DFT results

EAM (force field) gives Ti2AuAg [I4/mmm] a bulk modulus of 119 GPa.